DFT results

Formula; Space group; System; Functional; Remark; Result; experiment
LiRhGe2O6; C2/c; -; DFT-r2SCAN; -; V/N 10.9 A^3/atom; -
beta1-NiZn; -; -; DFT-r2SCAN; -; bulk modulus B_0 171 GPa; -
RbMnCoH5; Imma; -; DFT-r2SCAN; -; "maximum on-site magnetic moment 3.50 μB; μ_0M 0.00 T; magnetic energy difference ΔE = E_other − E_FM (lowest-energy other order) -17 meV per magnetic atom"; -
Rb2NiPtF6; P4/mmm; -; r2SCAN+U; -; E_form -2.22 eV/atom; -
CrSeI; P63mc; -; r2SCAN+rVV10; the magnetic order is undecided; "maximum on-site magnetic moment 2.98 μB; μ_0M 0.45 T; magnetic energy difference ΔE = E_other − E_FM (lowest-energy other order) 1 meV per magnetic atom"; -
CsInCl3; Fm-3m; -; r2SCAN+rVV10; -; V/N 32.4 A^3/atom; -
VRu3; P63/mmc; -; DFT-r2SCAN; -; bulk modulus B_0 293 GPa; -
CaLaAs; I4/mmm; -; r2SCAN+rVV10; -; "calculated density 5.07 g cm⁻³; E_hull (compound itself excluded from the hull) 62 meV per atom; cohesive energy (E_coh) 4.33 eV/atom; DOS at the Fermi level 0.44 per eV per atom"; -
InPS4; I-4; -; r2SCAN+rVV10; -; "calculated density 3.16 g cm⁻³; E_hull (compound itself excluded from the hull) 1 meV per atom; cohesive energy (E_coh) 3.57 eV/atom"; density 3.177 g/cm³ (tetragonal, calculated from X-ray cell)
MnRhIr; P4/mmm; -; DFT-r2SCAN; -; "calculated density 14.22 g cm⁻³; E_hull (compound itself excluded from the hull) 15 meV per atom; cohesive energy (E_coh) 5.57 eV/atom; DOS at the Fermi level 0.76 per eV per atom"; -
nickel(II) dichromate; C2; -; r2SCAN+U; -; "calculated density 3.45 g cm⁻³; E_hull (compound itself excluded from the hull) 25 meV per atom"; -
L12 TiNi3; -; without spin polarization; DFT-r2SCAN; -; "calculated density 8.16 g cm⁻³; cohesive energy (E_coh) 5.11 eV/atom; DOS at the Fermi level 0.185 per eV per atom"; -